According to DFT-HSE06, Mg2ZnO3 [P-3m1] has a calculated electronic band gap of 4.94 eV. According to SCAN, Na3AuO [Pm-3m] has a lowest zone-center optical phonon frequency (negative if imaginary) of 83.82 cm^-1. At the DFT-r2SCAN level, hexagonal La2O3 (remark: doubtful: it includes the strain energy of another functional's geometry) shows a ΔE relative to Ia-3 of -1.18 meV atom⁻¹. According to PBE+D3(BJ), In4Te2SeS [P3m1] (+1.5% biaxial strain in the (0001) plane, other dimensions held) has a calculated minimum vertical band gap of 0.165 eV.